thortveitite-type Mg2As2O7 (C2/m), (110) surface, 15.5 Å film / HSE06 (remark: doubtful: the cells may differ in a second way, such as a distortion that only some of them made, so their differences needn't come from the stated change) / computed band gap: 4.93 eV
tetragonal lanthanum oxychloride, (100) surface plane, d_slab = 12.4 Å / BLYP (remark: doubtful: it includes the strain energy of another functional's geometry) / surface energy: 0.57 J/m²
Co (Fm-3m), (001) surface, 15.6 Å film / PW91 / magnetic moment: 1.67 μB per atom
Sn2Ge2Se2TeS (Pm) / LDA / volume: 24.1 Å³ per atom
LaNdO3 (P3m1) / rSCAN / largest spin moment on one atom: 2.646 μB
TiMoCo2Si2 (Pmc21) / PET-OMat-S (machine-learned potential) / volume: 12.8 Å³ per atom
CuZr2Sb3 (P-4m2), V(Sb)^× (8-fold site), 24-atom cell, μ_i = μ_i(pure element) / PBEsol / formation energy: 3.50 eV
Zn4S3Se (Amm2), V(Zn)^× (next to 2 S and 2 Se), 48-atom cell, μ_i = μ_i(pure element) / r2SCAN (remark: doubtful) / formation energy: 3.96 eV